Computed values

formula & space group & case & theory & remark & result \\
\hline
As3Sb & Pm & -1.6% uniaxial strain along [001] & DFT (PBEsol) & - & volume 23.0 A^3/atom \\
PtSbSe3 & C2/m & - & vdW-DF2 & - & volume 27.3 A^3/atom \\
Mo2Se3Te & P3m1 & - & r2SCAN+rVV10 & doubtful: it includes the strain energy of another functional's geometry & formation energy from the elements -0.61 eV per atom \\
trigonal Br1 N1 Ta1 & #164 & (0001)-plane biaxial strain: +4.5%, cell clamped out of plane & PBE+D3(BJ) & - & N(E) within ~0.4 eV of EF 0.560 states/eV per atom; strain energy 67.63 meV per atom; ⟨σ∥⟩ (tension positive) 12.58 GPa \\